Computed values

When Se<sub>O</sub> in m-ZrO<sub>2</sub> (charge -1, spin 1/2, on the O site with 3 Zr at a mean 2.09 Å, about C1 symmetry, nucleus: Zr with 7 O at 2.06 to 2.29 Å, 3.13 Å from the atom with the most spin) is calculated with DD-PBE0 on HSE06 geometries (remark: hardly checked against measurements for such a metal; much of the isotropic part may be the PAW potential's error; the isotropic part is numerically unsure by about 3 MHz; the orbital term is left out, and may be large; the isotropic part lacks core polarization), the ⁹¹Zr Fermi contact term A<sub>iso</sub> is 30.7 MHz.